Yb2AgRu3Si4 [C222] | TPSS (remark: doubtful: it includes the strain energy of another functional's geometry) | energy of mixing from YbRu2Si2 and YbAg2Si2 in the I4/mmm structure: 23.00 meV/atom